DFT results

We ran DFT-r2SCAN on AlGaS$_{2}$Se$_{2}$Sr (space group Ama2) and found that its volume is 25.5 Å³/atom.
When Co$_{2}$O$_{6}$SbSc (space group R3) is calculated with DFT-r2SCAN (remark: not the ground state), the lowest optical phonon at the zone centre (negative if imaginary) is 139.8 cm⁻¹.
We ran M08-HX on Al$_{2}$Be$_{2}$NP$_{5}$Si$_{2}$ (space group P1) (under uniaxial strain of -2.4% in the [100] direction) and found that its computed band gap is 3.71 eV.
We ran DFT-PBEsol on Nb$_{2}$RhV (space group P4/mmm) (ε$_{biax}$ = +1.5% in the (001) plane) (remark: without LO-TO splitting) and found that its top optical phonon is 270 cm-1.
When Ni$_{3}$Pt (space group R$\bar{3}$m) ([1$\bar{1}$00]–[0001] shear strain: +4.5%) is calculated with DFT (LDA), the net moment is 0.55 μB/atom. When unstrained Ni0.75Pt0.25 (alloy) is measured, the saturation moment per atom is 0.44 μB.
We ran DFT-r2SCAN on Al$_{2}$Ru (space group Fddd) (ε$_{biax}$ = -3% in the (001) plane) (remark: without LO-TO splitting) and found that its top optical phonon is 491 cm-1.
When AgS$_{2}$Sc (space group P3m1) is calculated with DFT-HSE06, the computed smallest direct gap is 3.086 eV.
We ran DFT-r2SCAN on KLiTa2O6 (space group Pmm2) and found that its computed smallest direct gap is 2.786 eV.
We ran DFT-HSE06 on AlGaNi (space group F$\bar{4}$3m) and found that its density of states within about 0.2 eV of the Fermi level is 0.328 states/eV per atom, its mean Fermi velocity is 12.02 10⁵ m/s, its shear modulus (Hill average) is 48.38 GPa, its Young's modulus (Hill average) is 128.0 GPa, its elastic constant C11 is 182.0 GPa and its elastic constant C12 is 89.50 GPa.
When rhombohedral BaO$_{3}$Ti (space group R3m) (under uniaxial strain of +1.5% in the [11$\bar{2}$0] direction) is calculated with GW (G0W0@HSE06), the computed smallest direct gap is 4.593 eV. As measured, unstrained BaO3Ti (tetragonal, P4mm) has a smallest direct gap of 3.13 eV (single crystal, 298 K, from k^2 extrapolation, optical absorption edge).
When gray Se (under uniaxial strain of +3% in the [0001] direction) is calculated with HSE06+D3(BJ), the computed band gap is 1.13 eV. In experiments on unstrained Se (P3121), the band gap is 1.74 eV.
We ran PET-MAD-S 1.6 (machine-learned potential) on GaMg$_{4}$NbO$_{8}$ (space group F$\bar{4}$3m) and found that its longitudinal speed of sound in a polycrystal is 7.717 km/s, its transverse speed of sound in a polycrystal is 4.272 km/s and its elastic Debye temperature is 643.9 K.
When AuLaS$_{2}$ (space group P2$_{1}$/m) (under uniaxial strain of +2.4% in the [100] direction) is calculated with DFT-PBEsol, the lowest optical phonon at the zone centre (negative if imaginary) is 10.55 cm⁻¹, the mean electronic relative permittivity is 6.332 and the long-wavelength refractive index (mean over directions) is 2.516.
We ran SevenNet-0 (machine-learned potential) on GaMg$_{6}$Zn (space group I4/mmm) and found that its elastic constant C44 is 10.93 GPa, its Poisson's ratio (Hill average) is 0.406, its longitudinal speed of sound in a polycrystal is 4.283 km/s, its transverse speed of sound in a polycrystal is 1.705 km/s and its elastic Debye temperature is 209.1 K.
When NiCN2 (space group P-6m2) is calculated with DFT-PBEsol, the energy of formation is 0.25 eV/atom.
We ran DFT-PBEsol on OSSc$_{2}$ (space group R$\bar{3}$m) and found that its volume is 13.8 Å³/atom.
When In4S3SeTe2 (space group R3m) is calculated with r²SCAN+rVV10, the volume is 25.6 Å³/atom.
We ran rVV10 on HfSe$_{3}$ (space group P2$_{1}$/m) and found that its lowest optical phonon at the zone centre (negative if imaginary) is 43.03 cm⁻¹.
We ran r²SCAN+rVV10 on BSe (space group R3m) and found that its computed smallest direct gap is 3.247 eV.
When BGa$_{5}$Sb$_{6}$ (space group Pmm2) is calculated with r²SCAN+D3(BJ)-ATM, the volume is 26.5 Å³/atom.
When Al$_{3}$PtTaTi (space group Amm2) is calculated with HSEsol, the density of states within about 0.2 eV of the Fermi level is 0.292 states/eV per atom.
When Zr2MoB6 (space group P6/mmm) is calculated with DFT-PBEsol, the lattice constant a is 5.368 Å, the lattice constant c is 3.445 Å, the density is 6.631 g/cm³ and the mean distance to the nearest neighbour is 2.005 Å.
When F$_{8}$NbTa (space group Cmmm) is calculated with optB86b-vdW, the energy of mixing from NbF4 and TaF4 in the I4/mmm structure is -26.06 meV/atom.
We ran HSE06+D3(BJ) on Al$_{2}$STe (space group C2/m) and found that its volume is 25.3 Å³/atom.